formula; symmetry; system; functional; result
InSbO₃; R3̄; -; r²SCAN+D3(BJ); E_f -1.6 eV per atom
Sc₄Zn₃Al; R3̄m; -; PET-OMAD-S (machine-learned potential); average volume per atom 18 Å³ per atom
SrZnBiSb; I4/mmm; -; PBEsol; "Voigt–Reuss–Hill shear modulus 23.90 GPa; E_VRH 59.85 GPa; elastic constant C11 84.38 GPa; elastic constant C12 42.38 GPa; elastic constant C13 23.20 GPa; elastic constant C33 44.19 GPa"
MnRuCoSi; F4̄3m; neutral Co-site vacancy (VCo), 32-atom cell, from the pure elements; SevenNet-l3i5 (machine-learned potential); formation energy E_f 1.2 eV
SrY₂Ni₄Ga₂; C2/m; (010) surface, 8.1 Å film; PBEsol; electronic DOS in a window of about ±0.2 eV centered on the Fermi energy 0.873 states/eV per atom
KNaH₂; P4/mmm; -; LDA; θ_D from the mean sound velocity 404.0 K
MoAl₅; C2/c; Au-for-Al substitution (AuAl) (next to 10 Al and 2 Mo), 1 in 30; r²SCAN+D3(BJ)-ATM; electronic DOS in a window of about ±0.4 eV centered on the Fermi energy 0.192 states/eV per atom
Ag₂TeI₄; I4/m; S-for-Te substitution (STe), 1 in 4; PBEsol; "theoretical largest energy gap near the Fermi level 1.272 eV; theoretical energy gap between occupied and unoccupied states 1.272 eV"